compound	system	functional	remark	¹⁷O NMR quadrupolar coupling parameter C_Q [MHz]
amorphous InGaZnO4 of low density (4.75 g/cm³)	O atom (bonded to 1 In, 1 Ga and 1 Zn; 3.89 Å from the defect) at interstitial H (charge -1; as a hydroxyl; nearest metals Zn at 2.4 Å, In at 2.7 Å, In at 2.8 Å, Zn at 2.9 Å and In at 2.9 Å)	LAK on r²SCAN geometries	such values missed their lab check; a learned potential made the glass; metals trap two of the electrons, and in HSE06 such forms are almost never as stable as charge +1; includes a lasting rearrangement of the glass	4.26